Within GGA-PBEsol, HfZr3Si2C6 (P3m1) is found to have a hole mass (harmonic mean over directions) of 0.507 m_e.
Ba$_{2}$Pb$_{4}$HfO$_{8}$ (I4/mmm) (at 6 GPa) was studied in N12-SX, where its calculated band gap equals 1.83 eV.
Zr2NbSb (P4/mmm) was studied in PET-OMat-S (machine-learned potential), where its bulk modulus equals 115 GPa.
Within DFT-LDA, YPtPdIn (P63mc) is found to have a density of states within about 0.2 eV of the Fermi level of 0.559 states/eV per atom.